compound & symmetry & system & functional & remark & result & measured \\
\hline
ordered Pt$_{2}$Ge$_{1.5}$Si$_{1.5}$ & P$\bar{6}$m2 & - & vdW-DF-C09 & - & average DOS within approximately ±0.2 eV of the Fermi level 0.353 states/eV per atom & - \\
NbN & Fm-3m & - & optB88-vdW & doubtful & average DOS within approximately ±0.2 eV of the Fermi level 0.467 states/eV per atom & - \\
Hf$_{2}$TiC$_{3}$ & I4/mmm & - & rSCAN & - & average DOS within approximately ±0.2 eV of the Fermi level 0.123 states/eV per atom & - \\
TaW3Ag & Cm & +1% uniaxial strain along [001] & r2SCAN & doubtful: the average over energy may be far from the value at the Fermi level itself, and can even change the other way & average DOS within approximately ±0.2 eV of the Fermi level 0.618 states/eV per atom & - \\
Pt$_{3}$NiSi$_{4}$ & Pm & under biaxial strain of +2% in the (001) plane & revPBE & - & average DOS within approximately ±0.2 eV of the Fermi level 0.244 states/eV per atom & - \\
MgAg$_{2}$Al & Fm$\bar{3}$m & - & PBE & - & average DOS within approximately ±0.2 eV of the Fermi level 0.208 states/eV per atom; average Fermi velocity 13.11 10⁵ m/s & - \\
γ′-Fe$_{4}$C & Pm$\bar{3}$m & [111] axis strained by +3%, remaining dimensions unchanged & PBE & - & average DOS within approximately ±0.2 eV of the Fermi level 1.130 states/eV per atom; spin polarisation of the electronic states near the Fermi level -57.26 %; largest local magnetic moment (spin contribution) 3.033 μ_B; longitudinal stress in uniaxial tension (+) or compression (−) 6.948 GPa & - \\
TaSiC$_{2}$ & P3m1 & under biaxial strain of +2.25% in the (0001) plane & PBEsol & - & average DOS within approximately ±0.2 eV of the Fermi level 0.192 states/eV per atom & - \\
BaMnPbBi & Imm2 & [001] axis strained by +3.6%, remaining dimensions unchanged & PBEsol & - & average DOS within approximately ±0.2 eV of the Fermi level 0.598 states/eV per atom; largest local magnetic moment (spin contribution) 3.995 μ_B & - \\
FeCo & P$\bar{6}$m2 & with the lattice vectors of FePd & rVV10 & - & average DOS within approximately ±0.2 eV of the Fermi level 1.993 states/eV per atom; average Fermi velocity 1.732 10⁵ m/s; spin polarisation of the electronic states near the Fermi level -83.49 %; largest local magnetic moment (spin contribution) 2.752 μ_B & unstrained FeCo (Pm-3m): ordered moment = 2.8 μB (for Fe, ordered alloy, approximate, neutron diffraction and magnetization) \\
RuSi2 & Fm-3m & on the lattice of CoSi2 & PBEsol & - & average DOS within approximately ±0.2 eV of the Fermi level 0.576 states/eV per atom; average Fermi velocity 6.660 10⁵ m/s; C11 346.0 GPa; C12 385.0 GPa; C44 -36.83 GPa & - \\
TaCrN2 & Imm2 & on the lattice of TaNbN2 & SCAN & - & average DOS within approximately ±0.2 eV of the Fermi level 0.353 states/eV per atom; average Fermi velocity 2.435 10⁵ m/s; spin polarisation of the electronic states near the Fermi level 66.46 %; largest local magnetic moment (spin contribution) 1.790 μ_B & - \\
cubic Laves phase LuAl2 & Fd-3m & - & LDA & - & average DOS within approximately ±0.2 eV of the Fermi level 0.593 states/eV per atom & - \\
Ni$_{2}$Ge & P6$_{3}$/mmc & - & revPBE & - & average DOS within approximately ±0.2 eV of the Fermi level 0.633 states/eV per atom & - \\
hexagonal GeSb$_{2}$Te$_{4}$ & R$\bar{3}$m & - & r2SCAN+rVV10 & - & average DOS within approximately ±0.2 eV of the Fermi level 0.299 states/eV per atom & - \\
auricupride (AuCu$_{3}$) & - & under 16 GPa pressure & PW91 & - & average DOS within approximately ±0.2 eV of the Fermi level 0.244 states/eV per atom; average Fermi velocity 8.873 10⁵ m/s & - \\
VPdGe & P4/nmm & - & r2SCAN+rVV10 & - & average DOS within approximately ±0.2 eV of the Fermi level 0.906 states/eV per atom & - \\
B2 LuIr & Pm$\bar{3}$m & - & LDA & doubtful & average DOS within approximately ±0.2 eV of the Fermi level 0.203 states/eV per atom; average Fermi velocity 2.423 10⁵ m/s & - \\
RbMnTe$_{2}$ & I$\bar{4}$m2 & under biaxial strain of +1% in the (100) plane & PBE & - & average DOS within approximately ±0.2 eV of the Fermi level 0.427 states/eV per atom; average Fermi velocity 3.671 10⁵ m/s; spin polarisation of the electronic states near the Fermi level 100 %; largest local magnetic moment (spin contribution) 3.774 μ_B; elastic strain energy 0.516 meV/atom; half-trace of the in-plane stress tensor (compression negative) 0.363 GPa & - \\
Li$_{3}$Ge & Fm$\bar{3}$m & - & r2SCAN & doubtful & average DOS within approximately ±0.2 eV of the Fermi level 0.323 states/eV per atom & - \\
ordered Sn$_{0.5}$Si$_{1.5}$GeC & Pm & under biaxial strain of -0.8% in the (010) plane & PBE & - & average DOS within approximately ±0.2 eV of the Fermi level 0.048 states/eV per atom & - \\
ordered PdSe$_{0.5}$Te$_{0.5}$ & P$\bar{6}$m2 & under biaxial strain of +2% in the (0001) plane & PBE+SOC & - & average DOS within approximately ±0.2 eV of the Fermi level 0.590 states/eV per atom & - \\
TiCuAl2 & P4/mmm & - & PBEsol & - & average DOS within approximately ±0.2 eV of the Fermi level 0.453 states/eV per atom; average Fermi velocity 4.594 10⁵ m/s; ħω_p (directional average) 4.525 eV; free-carrier plasma energy in the ab plane 4.213 eV; Drude plasma frequency for light polarized along c 5.090 eV; ⟨ρλ⟩ (orientational average) 13.12 10⁻¹⁶ Ω m² & - \\
NbW2CN2 & C2 & +2.25% shear strain between [100] and [010] & PBEsol & - & average DOS within approximately ±0.2 eV of the Fermi level 0.297 states/eV per atom; elastic strain energy 3.738 meV/atom; τ 5.224 GPa & - \\